Ag2Ba2Ca3 (C2/m, #12)
functional: DFT-PBEsol
DOS within ~0.2 eV of E_F: 0.919 states/eV per atom

SrCuPtGe2 (I-4m2)
functional: DFT (r2SCAN)
DOS within ~0.2 eV of E_F: 0.458 states/eV per atom

(11-20)-oriented Co5Cu surface (P-6m2, #187), 4.9 Å film
functional: HISS
remark: doubtful: the run may have ended in a false, metastable or unconverged electronic or spin state
DOS within ~0.2 eV of E_F: 0.256 states/eV per atom
spin polarization near E_F: 12.64 %
largest atomic spin magnetic moment: 2.029 Bohr magnetons

MgPt2Y, thin film exposing the (110) face, about 7 Å thick, with In for the outermost Mg
functional: optB86b-vdW
DOS within ~0.2 eV of E_F: 0.360 states/eV per atom

(10-10)-oriented Sc2SiTe surface (R-3m, #166), 5.7 Å film
functional: DFT-PBEsol
DOS within ~0.2 eV of E_F: 0.944 states/eV per atom

AlGa2Mg3, thin film exposing the (010) face, about 7 Å thick ({001} on the underlying tetragonal axes), with Cd for the outermost Mg
functional: hybrid DFT (HSE06)
DOS within ~0.2 eV of E_F: 0.373 states/eV per atom

Mo3Ag (Cmmm)
functional: hybrid DFT (HSE06)
DOS within ~0.2 eV of E_F: 0.502 states/eV per atom
mean Fermi speed: 6.948 10⁵ m/s

Ta5VMo4 (P4/mmm), (110) surface, 6.8 Å film
functional: DFT-PBEsol
DOS within ~0.2 eV of E_F: 1.100 states/eV per atom